HSE06 gives the neutral point defect V_{Se} (site 5 of 5) in Mg₂Cd₄SSe₅ [#6] (48-site supercell, all Δμ = 0 relative to the elemental phases) a formation energy of 3.81 eV.

r2SCAN+SOC gives Hf substituting for Nb (site 4 of 4) in Ta3Nb4N7 [Amm2] (12.5% Hf) a near-Fermi-level density of states (DOS, window half-width ≈ 0.4 eV) of 0.204 states/eV per atom.

r2SCAN predicts that the point defect Ti_{Zn} in spinel zinc gallate [#227] (25% Ti doping) has a unit cell dimension a of 8.381 Å, an average distance from the dopant site to its 4 nearest neighbors of 2.025 Å and a relative change in volume per atom of 1.927 %.

HLE17 predicts that the neutral point defect Nᵢ in PdBiSe [#156] (27 atoms/cell) has a near-Fermi-level density of states (DOS, window half-width ≈ 0.4 eV) of 0.462 states/eV per atom.

r2SCAN gives Ir substituting for As in Cu3AsS4 [Pmn21] (1 in 4) a unit cell dimension a of 7.368 Å, a lattice parameter b of 6.387 Å, a lattice constant c of 6.119 Å, an average distance from the dopant site to its 4 nearest neighbors of 2.238 Å and a relative change in volume per atom of -0.546 %.

GW (G0W0 from PBE) predicts that NaPbIrH₆ [#216] has a calculated VBM–CBM gap of 3.03 eV.

r2SCAN gives the (110) surface of Ti2CrCo [P4/mmm] (8.4 Å film) a ⟨dNN⟩ of 2.516 Å, a separation of the film's two opposite outermost atomic planes of 6.477 Å and a shortest nearest-neighbor distance of 2.431 Å.

LDA gives GaGeSe [#12] (remark: doubtful: the gap is so narrow that the bands may be crossed or inverted) a calculated VBM–CBM gap of 0.09 eV.